amorphous InGaZnO4 (cooled at 3 K/ps), In atom (neighbours O at 2.05, 2.06, 2.13, 2.18 and 2.30 Å; nearest metal Zn at 3.12 Å; 4.36 Å from the defect) at interstitial H (charge 0; as H on metal; nearest metals Zn at 1.8 Å, Zn at 1.9 Å, Ga at 2.5 Å, Zn at 2.8 Å and Ga at 3.2 Å) by DFT-r2SCAN (remark: a learned potential made the glass; the structure isn't a minimum in HSE06; this form is never the stable one in HSE06) → net s spin on the atom (in its PAW sphere) -0.002 electrons, net p spin on the atom (in its PAW sphere) 0.001 electrons, net d spin on the atom (in its PAW sphere) 0.002 electrons